Simulation summary

- rhombohedral Na2PbCdCl6 (sodium lead cadmium chloride) [R3, #146], Pb_Na (q = 0) (site 2 of 2), supercell of 30 atoms: hybrid DFT (HSE06) computed largest gap near E_F 4.060 eV, computed ε(lowest unoccupied) − ε(highest occupied) 0.000 eV
- low-pressure Mg3BN3, Fe_B, substituted fraction x = 1/8: DFT (PBEsol) (remark: doubtful) M_tot per cell 0.415 μ_B, maximum atom-resolved spin moment 0.780 μ_B
- chalcopyrite ZnSiAs2 [I-42d, #122]: CAM-B3LYP computed largest gap near E_F 4.400 eV, computed ε(lowest unoccupied) − ε(highest occupied) 4.400 eV; vs experimental value: band gap 1.74 eV (chalcopyrite, 298 K, pseudodirect)
- Lu2SiO5 [P21/c], Li substituting for Si, 1 in 4: DFT (PBEsol) M_tot per cell 3 μ_B, maximum atom-resolved spin moment 0.615 μ_B
- Zr2Sn3Se10 [C2/m], neutral H interstitial, 30-atom cell, from the pure elements: DFT (PBEsol) (remark: doubtful: it includes the strain energy of another functional's geometry) formation energy E_f 0.31 eV
- Sc6In2O [Fm-3m], (111) surface, 10.3 Å film: hybrid DFT (HSE06) computed energy gap 0.00 eV
- trigonal La2Ir intermetallic [P-3m1, #164], (10-10) facet, 14.6 Å thin film: vdW-DF vacuum work function 1.86 eV
- triclinic ZnAlGaSeTe3 [P1, #1]: DFT (PBEsol) formation enthalpy -0.44 eV per atom
- tetragonal Pt3Ag2 intermetallic [I4/mmm, #139]: DFT-LDA (remark: doubtful: it includes the strain energy of another functional's geometry) formation enthalpy 0.03 eV per atom
- AgCu2Al [Pmmn], (100) surface, 6.4 Å film: DFT (PBEsol) vacuum work function 4.80 eV
- monoclinic ordered In0.4Ga0.2Al0.4P0.6Sb0.4 [C2, #5]: DFT (r2SCAN) average volume per atom 25.8 A^3/atom
- monoclinic MgB2F8 [C2/m, #12], isolated sheet, thickness of 2 layers: r²SCAN+D3(BJ) (remark: doubtful) cleavage energy 0.30 J/m^2
- NiAs-type ScTe [P63/mmc], W substituting for Sc, 12.5% W: HSE12s near-Fermi-level density of states (DOS, window half-width ≈ 0.4 eV) 0.524 states/eV per atom
- triclinic SrCl4 (strontium chloride) [P-1, #2], Te_Cl (site 3 of 4), substituted fraction x = 1/24: WC M_tot per cell 1 μ_B, maximum atom-resolved spin moment 0.729 μ_B
- monoclinic In3Ga3P2Sb4 [Cm, #8], Pb_In (site 1 of 3), substituted fraction x = 1/9: DFT (r2SCAN) near-Fermi-level density of states (DOS, window half-width ≈ 0.4 eV) 0.130 states/eV per atom
- orthorhombic ZrNbO4F [P2221, #17], La_Zr, substituted fraction x = 1/4: DFT-LDA (remark: doubtful) M_tot per cell 0.457 μ_B, maximum atom-resolved spin moment 0.048 μ_B
- Zr3Mn3Ge2Si [P-62m]: DFT (r2SCAN) (remark: doubtful) formation enthalpy -0.76 eV per atom
- SiS2, (010)-oriented film, thickness ≈ 12 Å: DFT (PBEsol) electron affinity 4.08 eV
- tetragonal Ag3Cu4 intermetallic [I4/mmm, #139], (100) facet, 4.2 Å thin film: DFT (PBEsol) surface energy γ 1.50 J/m^2
- monoclinic ordered In0.5Ga2.5S4 [P2/m, #10]: rev-vdW-DF2 average volume per atom 19.3 A^3/atom
- tetragonal V7Pd intermetallic [I4/mmm, #139], v_V (q = 0) (next to 2 Pd and 12 V), supercell size: 32 atoms, chemical potential limit: V-rich: hybrid DFT (HSE06) (remark: doubtful: it includes the strain energy of another functional's geometry) formation energy E_f 3.11 eV
- La4Zn4AlIn3 [Pm]: MACE-MPA-0 (machine-learned potential) formation enthalpy -0.46 eV per atom
- rhombohedral SrAl intermetallic [R-3m, #166], (11-20) facet, 6.7 Å thin film: HSE03 vacuum work function 3.11 eV
- cubic Co4B6O13 [I-43m, #217], Fe_Co, substituted fraction x = 1/8: DFT (r2SCAN) (remark: not the ground state; doubtful: the run may have ended in a false, metastable or unconverged electronic or spin state) substitution energy E_sub 0.15 eV
- Ta5Cu4Ge4 [I4/m]: DFT (PBEsol) elastic tensor component C33 288.7 GPa, elastic tensor component C44 118.7 GPa, Voigt-Reuss-Hill Poisson ratio ν_VRH 0.297, polycrystalline longitudinal elastic wave velocity v_l 5.032 km s⁻¹, v_t (polycrystal) 2.702 km s⁻¹, Debye temperature from elastic constants 367.3 K
- tetragonal Pd4Ag3 intermetallic [I4/mmm, #139], (001) facet, 14.0 Å thin film: DFT (r2SCAN) surface energy γ 1.03 J/m^2
- cubic V3Cr5 intermetallic [Im-3m, #229], Ni_Cr (next to 8 Cr), substituted fraction x = 1/20: hybrid DFT (HSE06) near-Fermi-level density of states (DOS, window half-width ≈ 0.4 eV) 0.555 states/eV per atom
- tetragonal Li4UO5 (lithium uranium oxide) [I4/m, #87], (110) facet, 18.9 Å thin film: PBEsol+SOC surface energy γ 0.54 J/m^2
- tetragonal Co2ZnAl3 intermetallic [P4/mmm, #123], (110) facet, 8.1 Å thin film: DFT (PBEsol) near-Fermi-level density of states (DOS, window half-width ≈ 0.2 eV) 0.571 states/eV per atom, spin polarisation near the Fermi level -7.37 %, maximum atom-resolved spin moment 0.134 μ_B
- orthorhombic CaLaIr intermetallic [Pnma, #62], Sr_Ca, substituted fraction x = 1/8: DFT (PBEsol) substitution energy E_sub 0.17 eV
- HfZr2Ag intermetallic, (110)-oriented film, thickness ~9 Å, Ti replacing the outermost Zr atoms: HISS near-Fermi-level density of states (DOS, window half-width ≈ 0.2 eV) 0.502 states/eV per atom, spin polarisation near the Fermi level 26.71 %, maximum atom-resolved spin moment 1.617 μ_B
- monoclinic Ga2Te5 (gallium telluride) [C2/m, #12], isolated sheet, 1 layer thick: HISS electron affinity 3.80 eV